[r2SCAN ΔSCF on HSE06 geometries] Hf0.5Zr0.5O2-on-SiO2 dielectric stack on the (001) surface of silicon, Si atom (bonded to 4 O at 1.61 to 1.64 Å; 4.3 Å from the defect's centre; 2.5 Å into the amorphous SiO2 from the Si/SiO2 interface at the channel's lower face) at interstitial H (charge -1; 1.8 Å into the amorphous SiO2 from the SiO2/Hf0.5Zr0.5O2 interface nearest the channel's lower face) in a stack (remark: atoms' shifts narrowly missed their lab check; one small model of the interface; the frozen core made Si's shifts 12% too large in test molecules; includes this model's interface dipole): core-level Si 2p binding-energy shift (relative to the mean line inside the Si without the defect) = 2.49 eV